With r²SCAN, we obtain for LiSbSe2 (R-3m, #166) (on the lattice of InSbSe2) a calculated minimum direct energy gap of 1.210 eV.
With LDA, we obtain for Ca3SnO5 (I4/mcm, #140) an enthalpy of formation of -2.80 eV/atom.
Calculations on Ga2GeN (P63/mmc) (at 6 GPa) with GGA-PBEsol yield a mean atomic volume of 13.1 Å3/atom.
Calculations on NaLu2NbO6 (P2_1/c, #14) with MACE-MPA-0 (machine-learned potential) (remark: without LO-TO splitting) yield a highest phonon wavenumber at q = 0 (without LO–TO splitting) of 717 cm^-1.
With TASK, we obtain for LuPd3B (Pm-3m, #221) an electronic density of states near the Fermi level (within about 0.2 eV) of 0.444 states/eV per atom.
Calculations on ScNi4Co (F-43m, #216) with SevenNet-l3i5 (machine-learned potential) yield a polycrystalline longitudinal elastic wave velocity v_l of 6.109 km s⁻¹, a S-wave velocity of the polycrystalline material of 3.224 km s⁻¹ and a Debye temperature Θ_D from the average sound velocity of 462.6 K.
Calculations on chalcopyrite cadmium silicon diarsenide with r²SCAN yield a bulk modulus K of 68 GPa.
Calculations on KNaPuCl6 (Cm, #8) (+3% biaxial strain in the (001) plane) with GGA-PBEsol yield a cell length a of 12.63 Å, a cell parameter along the b axis of 7.438 Å, a cell parameter along the c axis of 6.942 Å, a theoretical density of 3.206 g/cm^3, an average nearest-neighbor distance of 2.648 Å and a shortest K–neighbor distance in the first coordination shell of 3.008 Å.